Calculated properties

transition-state theory on ωB97M-V//r²SCAN+rVV10 gives the reaction Mo(CO)6 → Mo(CO)5* + CO at a full inhibitor layer of trimethoxy(phenyl)silane (bound by SiPh(OMe)3 + H* → SiC8H11O2* + CH4O; 2.1 per nm²) on amorphous SiO2 with 4.1 OH per nm² (1.45 nm² cell, gas at 10 Pa) (remark: not checked against measurements; from a constrained structure, not a true saddle; one patch of a glass that a learned potential made; the slab has a lower form; with estimated vibrations) a log10(net TOF / s⁻¹) at 150 °C, without competing reactions of -13.0, a log10(net TOF / s⁻¹) at 250 °C, without competing reactions of -10.6 and a log10(net TOF / s⁻¹) at 350 °C, without competing reactions of -8.9.
LAK on r²SCAN geometries gives an O atom (bonded to 3 Ga; 2.81 Å from the defect) at interstitial H (charge -1; as H on metal; nearest metals Ga at 1.6 Å, Zn at 1.8 Å, Ga at 2.9 Å, In at 3.0 Å and Ga at 3.2 Å) in glassy InGaZnO4 (remark: such values missed their lab check; a learned potential made the glass; usually not the lowest form at this charge) a ¹⁷O quadrupole coupling constant (C_Q) of 4.04 MHz.
transition-state theory on optB88-vdW//r²SCAN+rVV10 predicts that the reaction Hf(NMe2)4 → C8H23HfN4* + H* (by C-H scission; Hf(NMe2)4 = tetrakis(dimethylamido)hafnium) at a full inhibitor layer of butanethiol (bound by BuSH → C4H9S* + ½ H2; 5.9 per nm²), less one molecule per cell, on bare molybdenum(110) (at a gas pressure of 10 Pa, in a 1.54 nm² simulation cell) (remark: not checked against measurements; a higher saddle may lie on the way; a product has no bond to the surface, and might desorb; an unconfirmed saddle; with estimated vibrations) has a log10 of the rate constant of the reverse reaction in s⁻¹ at 250 °C of -2.9.
r²SCAN+rVV10 gives the reaction Si-O + NH3 → Si-NH2 + H-O of one molecule with one Si-O bond in fluorosilicate glass (SiOF) with 7% F (modelled as Si36F8O68) (at one 1.61 Å bond picked for a low transition state, with the attacked Si bonded to 1 F and 3 O, and the leaving O to 2 Si at an angle of 135° to the bond) (remark: barely checked against measurements; the glass is a bond-switching model; other bonds change too; probably about 0.2 eV too low, to judge by coupled cluster on molecules; includes the molecule's move from another atom, where it may react more easily) an activation energy E_a from the lowest-energy pre-reaction state at the bond of 1.11 eV.
r²SCAN + spin-orbit coupling predicts that NiLaSb (P63/mmc) (r2SCAN-optimized geometry) has a specific Sharvin conductance, (0001) plane of 0.108 ×10¹⁵ S/m², a specific Sharvin conductance, (10-10) plane of 0.217 ×10¹⁵ S/m², a specific Sharvin conductance, (11-20) plane of 0.214 ×10¹⁵ S/m² and a specific Sharvin conductance, (10-11) plane of 0.207 ×10¹⁵ S/m².
As measured, PtSi (Pnma) has a work function of 4.97 eV. RPBE//rev-vdW-DF2 gives a PtSi(010) slab (Pnma) (axes: 5.7 × 3.6 × 6.0 Å) (remark: not checked against measurements) a work function φ of 4.79 eV.
HSE06-D3//r²SCAN+rVV10 predicts that SiMe4 adsorbed on Si(100)-(2×1), with one F on each dimer atom (associative (non-dissociative) adsorption at 0.85 nm⁻²) (remark: not checked against measurements) has a ΔE_ads (negative means binding) of -0.31 eV.
r²SCAN predicts that an O atom (bonded to 1 In, 1 Ga and 1 Zn; to 1 In, 1 Ga and 2 Zn without the defect; 3.86 Å from the defect) at interstitial H (charge +1; as a hydroxyl; nearest metals Zn at 2.4 Å, Zn at 2.5 Å, Zn at 2.6 Å, Zn at 2.8 Å and Zn at 2.9 Å) in amorphous phase of In-Ga-Zn-O with 1:3:6 cation stoichiometry (remark: not checked against measurements; a learned potential made the glass; includes a lasting rearrangement of the glass; without the cell's charged background, about 0.2 eV higher per unit of positive charge; with the core hole its sign may differ) has an initial-state O 1s core-level shift (CLS) from the mean O binding energy in the defect-free film of -0.41 eV and an initial-state O 1s core-level binding energy shift relative to the same atom in the defect-free structure of -0.37 eV.
binary-encounter-Bethe (BEB) theory on Hartree-Fock orbitals with an ωB97M-V threshold predicts that gaseous MoO(OMe)2 (name: dimethoxooxomolybdenum) (remark: not checked against measurements; Hartree-Fock's electronic state may differ from DFT's; a ground state's spin is unsure) has a maximum total EI cross section of 14.3 Å² and an electron energy at the peak of the ionisation cross section of 86 eV.
rev-vdW-DF2 gives an individual Al adatom on monolayer graphene (adsorption only, no surface reaction) (remark: the same calculation in r2SCAN+rVV10 missed its lab check) an adatom binding energy E_b, free-atom reference (positive = bound) of 1.11 eV.
r²SCAN-D4/SMD//B3LYP-D4 predicts that the aqueous cleavage of the Si-N bond of Si(NHSiH3)(NH2)2-NH2 (a cluster model of silicon nitride) by acid hydrolysis with H3O⁺ (3 further explicit waters, etchant at 1 mol/L, associative path) (remark: this method missed its lab check; in ωB97M-V/SMD it lies below a neighboring minimum, so is no barrier from that side) has a Gibbs free energy of the second transition state (H transfer) relative to the separated reactants at 25 °C of -23.9 kJ mol⁻¹ and a relative free energy of TS3 (2 H transfers, 25 °C, isolated reactants = 0) of -19.4 kJ mol⁻¹.
LAK on r²SCAN geometries predicts that a Zn atom (bonded to 3 O; to 4 O without the defect; 1.99 Å from the defect) at an O vacancy holding one H (charge -1; as H on metal; the missing O was bonded to 2 In and 1 Zn; nearest metals Ga at 1.1 Å, Zn at 1.8 Å, Zn at 2.0 Å, In at 3.3 Å and Zn at 3.4 Å) in amorphous phase of In-Ga-Zn-O with 3:1:1 cation stoichiometry (remark: such values missed their lab check; a learned potential made the glass; it may ionize in a larger cell; metals trap two of the electrons, and in HSE06 such forms are almost never as stable as charge +1) has a zinc-67 quadrupolar coupling C_Q of 36.7 MHz.
LDA gives t-phase ZrO2 (space group P42/nmc) with 6.25 cation% In and 6.25 cation% Nb (stress-free, Zr28In2Nb2O64 SQS supercell, one configuration) (remark: the same calculation in r2SCAN+rVV10 missed its lab check) a mean strain-clamped static permittivity, electronic plus ionic of 51.9, a lowest principal clamped static permittivity ε^S of 19.5, an ε_2^S (static, ε_1^S ≤ ε_2^S ≤ ε_3^S, principal values) of 66.4 and a largest principal static relative permittivity ε^S of 69.7.
r²SCAN-D4/SMD//B3LYP-D4 gives the aqueous cleavage of the Si-N bond of Si(NH2)(OH)2-NH2 (a cluster model of silicon nitride) by water (3 further explicit waters, in pure water, an alternative to the lowest path found, associative path) (remark: this method missed its lab check; ωB97M-V's Si-N barriers are far below those from measured etch rates) a maximum Gibbs energy rise from the reactants or any minimum to a later transition state at 25 °C of 41.2 kJ mol⁻¹.
DD-r²SCAN predicts that La on Hf's site in HfSiO4 (I41/amd) (in its lowest form at each charge) (remark: the supercell may bias an open shell's anisotropy; not checked against measurements) has an algebraically smallest eigenvalue of P_ij, the elastic dipole tensor, in the 0 charge state (positive if the crystal expands) of 26.2 eV, a middle principal value of the elastic dipole tensor P_ij at q = 0 (positive = expands the crystal) of 28.6 eV and a P_1 in the 0 charge state (elastic dipole principal values ordered P_1 ≥ P_2 ≥ P_3, positive for dilatation of the crystal) of 33.5 eV.
HISS gives a Ru_i center in baddeleyite-type HfO2 (M_tot = 1 μ_B at q = +3, M_tot = 2 μ_B at q = +2) (remark: a lower electronic state was found; the spin is unsure; such values missed their lab check) a 0 K emission peak width (FWHM) for capture of a CBM electron by the +3 charge state of 0.70 eV.
scalar-relativistic r²SCAN gives an isolated pair of neutral Cu atoms (lowest electronic state found) an E(HOMO) at a distance of 1.2 Å of -3.85 eV, an E(HOMO) at a distance of 1.3 Å of -3.58 eV, an E(HOMO) at a distance of 1.4 Å of -3.70 eV, an E(HOMO) at a distance of 1.5 Å of -3.89 eV, an E(HOMO) at a distance of 1.6 Å of -4.09 eV and an E(HOMO) at a distance of 1.8 Å of -4.40 eV.
r²SCAN on r²SCAN+rVV10 geometries predicts that a surface Ir atom (bonded to 9 Ir, and to 2 C of the adsorbate; 1.0 Å below the adsorbate-free surface's top heavy atom) beside intact adsorbed hexafluorobutadiene on Ir(111)-(2×2)-O (θ = 1/4, fcc sites) (coverage = 0.98/nm2) (remark: at best metastable, as a reacted form is lower; a bond of the surface opens) has a Bader charge on Ir in the ground state of 0.07 e and an atoms-in-molecules (AIM) charge on Ir with the core vacancy present and its charge counted of -0.09 e.
Measurements on AlSb (F-43m) find a defect level above the valence band of 33 meV, or 0.033 eV (for Zn, acceptor, ionization energy). DD-RSH-CAM gives a Zn_Al center in B3 AlSb (remark: spin-orbit coupling matters here, and is left out; may be too deep; this method missed its lab check) a (0/−1) thermodynamic transition level above the valence band edge of 0.27 eV and a (0/−1) thermodynamic transition level below the conduction band edge of 1.52 eV.
ωB97M-V//ωB97X-D3(BJ) predicts that the gas-phase dissociation HfCl2(NH2)2⁻ → HfCl2(NH2) + NH2⁻ (remark: not checked against measurements) has a dissociation energy D_0 of 4.16 eV.
PBE0-D3(BJ) gives gaseous IrH(PF3)4 a central-atom-to-ligand Ir-H distance of 1.625 Å, a shortest Ir-P bond length (center to ligand) of 2.204 Å, a longest Ir–P distance from central atom to ligand of 2.228 Å, an IAO charge on the central Ir of 0.02 e and a central-atom Ir charge from Bader charge analysis of -0.26 e.
r²SCAN predicts that a Zn atom (bonded to 4 O at 1.91 to 2.15 Å) in amorphous phase of In-Ga-Zn-O with 4:1:1 cation stoichiometry (defect-free quenched configuration #2) (remark: such values missed their lab check; a learned potential made the glass) has a zinc-67 quadrupolar coupling C_Q of 34.8 MHz and a quadrupolar asymmetry parameter η_Q of 0.22.
r²SCAN gives a S_Cu center in Cu (Fm-3m) a relaxation volume in a 216-site supercell of 3.7 Å3, a distance from the point-defect atom to the closest copper atom of 2.56 Å and a QTAIM charge of the S defect atom of -0.75 e.
ωB97M-V/SMD//B3LYP-D4 with no outer waters gives the aqueous conversion of [Co(H2P2O7)(H2O)4] (octahedral, quartet, ligand bound by 2 phosphoryl O, protonated at phosphoryl O ×2) to [Co(H2P2O7)(H2O)5] (octahedral, quartet, ligand bound by 1 phosphoryl O, protonated at phosphoryl O ×2) (balanced by liquid water; ligand, in any protonation state: pyrophosphate) (remark: not checked against measurements) a ΔG° at 25 °C of 11.0 kJ mol⁻¹.
r²SCAN gives an H atom (neighbours Zn at 1.66 Å (which has 3 O), Zn at 1.81 Å (3 O); nearest O at 2.73 and 2.86 Å) at an O vacancy holding one H (charge +1; as H on metal; the missing O was bonded to 4 Zn; nearest metals Zn at 2.0 Å, Zn at 2.1 Å, Zn at 2.2 Å, Zn at 2.6 Å and Zn at 3.6 Å) in amorphous InZnO_x (In/Zn = 1/5) (remark: such values missed their lab check, which had only other elements; a learned potential made the glass; includes a lasting rearrangement of the glass) a ²H NMR quadrupolar coupling parameter C_Q of 0.055 MHz and a quadrupolar asymmetry parameter η_Q of 0.43.
r²SCAN+rVV10 predicts that the reaction Si-O + HCl → Si-Cl + H-O of one molecule with one Si-O bond in H-free amorphous silicon oxycarbide with 9 at.% C (Si42C10O64 model) (after reaction at a typical Si–O bond with length 1.66 Å and Si–O–Si angle 129°, attacked Si initially having 3 O and 1 C neighbors, leaving O having 2 Si) (remark: the glass is a bond-switching model) has a Bader atomic charge Q of the attacked silicon centre of 3.08 e, a Bader charge on the leaving O atom of -1.48 e, a net Bader charge on the reacting molecule's Cl of -0.74 e and an AIM charge on the hydrogen atom being transferred of 0.67 e.
RPBE//rev-vdW-DF2 predicts that atomic Cl adsorbed on Al/Ni-terminated NiAl(110) precovered with 6.4 CH per nm² (simulation cell of 0.94 nm² in the surface plane) (remark: the same calculation in rev-vdW-DF2 missed its lab check on clean surfaces; the surface itself rearranges; the layer has a lower arrangement that the search missed) has a binding energy to the surface (negative if bound) of -3.00 eV and a change in adsorption energy relative to the clean surface (positive = weaker binding) of -0.22 eV.
PBE0-D3(BJ) on r²SCAN+rVV10 geometries gives the reaction Si-CH3 + HF → Si-F + CH4 of one molecule with one Si-CH3 bond in hydrogenated amorphous silicon-carbon alloy (a-SiC:H) with 42 at.% H (model composition Si40C44H60) (one Si–C bond (1.85 Å, chosen for a low saddle-point energy), Si under attack 4-fold coordinated by C, leaving C shared by 3 H and 1 Si at 105°, 111° and 116° to the bond) (remark: the glass is a bond-switching model) a calculated E_LUMO − E_HOMO at Γ for the starting cell without the molecule of 4.57 eV, a calculated Γ-point band gap of the supercell in the pre-reaction complex of 4.57 eV, a calculated Γ-point band gap of the cell at the transition state of 4.54 eV and a calculated product-state energy gap of the cell at the Gamma point of 4.58 eV.
r²SCAN gives SiC (P63mc) (4H phase, strain applied normal to the (0001) plane with in-plane lattice vectors fixed) a true tensile stress at 1.2% strain of 6.73 GPa, a true tensile stress at 3% strain of 16.1 GPa, a true tensile stress at 6% strain of 29.4 GPa, a true tensile stress at 9% strain of 39.5 GPa, a true tensile stress at 12% strain of 46.0 GPa and a true tensile stress at 15% strain of 47.9 GPa.
one-shot HSE06 on r²SCAN+rVV10 orbitals and geometries gives an unsupported 5-cation-layer (111) slab cleaved from ferroelectric o-Hf0.5Zr0.5O2 (Pca21) (polar c axis, alternating Hf/Zr planes, 2 × (O → NH) per 45 Å² surface cell on each side) (remark: not checked against measurements; sensitive to the arrangement of H; the k-mesh can miss a band edge) an EA (bulk band edge, positive polar face) of 0.40 eV and an E_ea relative to the bulk conduction-band edge (negatively polarised face) of 1.89 eV.
ωB97X-D3(BJ) predicts that the gas-phase oxidative addition Rh(C2H4)Cp + CH3CH2I → Rh(C2H4)(C2H5)CpI has a Hirshfeld atomic charge on rhodium in reactant 1 of 0.31 e, a separation between the C and I atoms of the second reactant's reacting bond of 2.13 Å, a Mayer bond order of the second reactant's reacting carbon–iodine bond of 1.03 and a net atomic charge of the reacting C in reactant 2 by Hirshfeld partitioning of -0.08 e.
r²SCAN-D4//ωB97X-D3(BJ) gives the post-reaction complex of the gas-phase protolysis Rh(CH2CHCH2)3 + CH3OH → Rh(CH2CHCH2)2(CH3O) + CH3CHCH2 (singlet state) (remark: not checked against measurements) an enthalpy relative to the separated reactants at 298 K of 4.7 kJ mol⁻¹.